Simulation summary

1. Ge dopant at the fcc-Cu Σ17[001](410) STGB, solute swapped for a Cu atom 1.1 Å from the plane of the boundary, one per 0.79 nm² of boundary area: r2SCAN meta-GGA (remark: this method missed its lab check) segregation energy relative to a substitutional site in bulk Cu (negative = favorable segregation) -0.38 eV